Calculated properties

Within PBE0-D3(BJ)//ωB97X-D3(BJ), the gas-phase EI fragmentation pathway CHFI2 + e⁻ → CHFI + I⁺ + 2e⁻ is found to have a 0 K thermochemical threshold energy of 12.40 eV.

A freestanding NW (wire axis ∥ [100], D = 0.87 nm) of AlPt (P213) (20 atoms per repeat, as Al10Pt10) was studied in r²SCAN (remark: this method missed its lab check on elements' work functions), where its Φ equals 4.69 eV.

an isolated Cu⁰–I⁰ atom pair (lowest electronic state found, relative to the separate atoms) was studied in scalar-relativistic MP2 (remark: not checked against measurements), where its pair potential V(r) at r = 1.8 Å equals 0.156 eV, its pair potential V(r) at r = 2 Å equals -2.432 eV and its pair potential V(r) at r = 2.2 Å equals -3.205 eV.

Within transition-state theory on ωB97M-V//PBE0-D3(BJ), the gas-phase reaction TiCl3(NEtMe) → TiHCl3 + MeN=CHMe (remark: not checked against measurements; the saddle lies below the separated products) is found to have a log10 of the HPL rate constant k∞ in s⁻¹ at 200 °C of -9.1, a log10 of the HPL rate constant k∞ in s⁻¹ at 300 °C of -5.2 and a log10 of the HPL rate constant k∞ in s⁻¹ at 400 °C of -2.4.

Within HSE06 on r2SCAN+rVV10 geometries, a free-standing (100) slab of monoclinic (P21/c) ZrO2 with 6 cation layers (at +3% biaxial strain, bare) (remark: not checked against measurements) is found to have a surface energy per unit area (mean of both faces, relative to the equally strained crystal) of 1.51 J m⁻², a relative energy (unstrained monoclinic P21/c bulk taken as zero) of 540.6 meV per cation, a bulk energy change from the unstrained monoclinic (P21/c) phase to the parent crystal at the slab's strain of 78.8 meV per cation and an absolute difference in E_vac between the top and bottom surfaces of 0.00 eV.

Within r²SCAN, an O atom (bonded to 3 In and 1 Ga; 2.98 Å from the defect) at an O vacancy (charge 0; the missing O was bonded to 1 In and 2 Ga; nearest metals Ga at 1.6 Å, Ga at 1.9 Å, In at 2.0 Å, Ga at 3.2 Å and In at 3.2 Å) in amorphous indium-gallium oxide (3:1 In:Ga) (remark: such values missed their lab check; a learned potential made the glass) is found to have a ¹⁷O NMR quadrupolar coupling parameter C_Q of -2.62 MHz and a quadrupolar asymmetry parameter η_Q of 0.31.

Within PBEsol, w-AlN:Sc with Sc at 27.1% of cation sites ((0001) film at -1% biaxial strain, one quasi-random Al35Sc13N48 cell, uniform polarization reversal through the layered hexagonal structure) is found to have a P_s = ΔP/2 along the c axis of 121.1 μC cm⁻².

Within ωB97M-V without VV10//ωB97X-D3(BJ), gaseous Si(OH)3(OMe) (name: trihydroxy(methoxy)silane) is found to have a permanent electric dipole moment of 0.36 D.

Within r2SCAN+rVV10, SiMe4 adsorbed on bare amorphous InGaZnO4 (coverage 0.86 per nm², intact) (remark: one small patch, and a learned potential made the glass) is found to have a length of the shortest adsorbate-to-surface C-Zn bond of 2.47 Å and a largest change in Si-C bond length on adsorption of 0.028 Å.

Within RPBE on r2SCAN+rVV10 geometries, single Y atom on S-deficient freestanding monolayer 1T-SnS2, one S atom removed from the top surface (remark: not checked against measurements) is found to have an activation energy for penetration of the sheet from its lowest-energy site of 2.11 eV.

Within PBEsol + non-self-consistent spin-orbit coupling on rescaled r2SCAN geometries, a freestanding 0.4 nm thick membrane with (010) surface orientation, made of Ru2Si (Pnma) (2 atomic layers, 300 K, current along [100]) (remark: not checked against measurements; very sensitive to the Fermi level) is found to have a ballistic conductance per unit width at E − E_F = -0.2 eV of 4.24 G₀/nm, a ballistic conductance per unit width at E − E_F = -0.1 eV of 3.09 G₀/nm, a ballistic conductance per unit width at E − E_F = +0.1 eV of 3.96 G₀/nm and a ballistic conductance per unit width at E − E_F = +0.2 eV of 5.06 G₀/nm.

interstitial H near the interface of amorphous Al2O3 on amorphous InGaZnO4 (1.7 Å into the amorphous InGaZnO4 from interface 2, bonded to 1 O at charge +1, bonded to 1 In at charge -1) was studied in HISS (remark: one site in one model; shallow levels aren't counted), where its lowest-formation-energy charge state across the whole amorphous InGaZnO4 band gap equals 1 e.

Ru ad-cluster of 2 atoms on a freestanding MoS2 sheet one layer thick, lacking one in 16 of its top S atoms (lowest form found, unreacted with the surface) was studied in rev-vdW-DF2 (remark: the same calculation in r2SCAN+rVV10 missed its lab check; each separated part has a vacancy of its own), where its cluster binding energy per atom vs. separated adatoms on the surface (positive = bound) equals -0.22 eV and its energy to remove one atom from the cluster as an isolated adatom equals -0.44 eV.

Within ωB97X-D3(BJ), gaseous InMe(O2CH) (name: (formato)(methyl)indium) is found to have a zero-point energy of 1.595 eV.

An N atom (in C6H16NSi; bonded to 2 C and Si; accepting an H bond from O) of reacted SiH3(NiPr2) (split into C6H16NSi (on O) and H (on Si)) on am-SiO2 with a surface OH concentration of 4.1 per nm² (coverage 0.69 per nm²) was studied in r2SCAN on r2SCAN+rVV10 geometries (remark: one small patch, and a learned potential made the glass; the surface is metastable, as it has a lower form; other products may be lower), where its Q_Bader of N (ground state) equals -1.51 e, its Bader charge on core-ionised N, counting the hole's positive charge equals -1.33 e and its gain in QTAIM electron population of the adsorbate due to the core hole (exaggerates the charge transfer) equals 0.13.

Within CCSD(T)//ωB97X-D3(BJ), the gas-phase dissociative ionization e⁻ + In(vinyl) → In + C2H3⁺ + 2 e⁻ (remark: not checked against measurements) is found to have a 0 K thermochemical threshold energy of 11.21 eV.